First-principles data

## NiTiGe (space group F-43m), lattice parameters set to TiNiSn values
DFT (PBEsol) results
mean distance to the nearest neighbour: 2.542 Å
mean distance from the Ge site to its 4 nearest neighbours: 2.542 Å

## Sn2SrBaN4 (space group I-4), uniaxially strained by +1% along [110], zero transverse strain
DFT (r2SCAN) results
mean distance to the nearest neighbour: 2.232 Å
shortest distance from Ba to its first shell of neighbours: 2.734 Å
longest distance from Ba to its first shell of neighbours: 2.734 Å

## fluorite CaF2, lattice parameters set to CdF2 values
DFT (PBEsol) results
mean distance to the nearest neighbour: 2.335 Å
mean distance from the Ca site to its 8 nearest neighbours: 2.335 Å

## TiZnN2 (space group I-42d), +3.38% [001]/[100] shear strain
DFT (r2SCAN) results
mean distance to the nearest neighbour: 1.945 Å
shortest distance from Zn to its first shell of neighbours: 2.034 Å
longest distance from Zn to its first shell of neighbours: 2.050 Å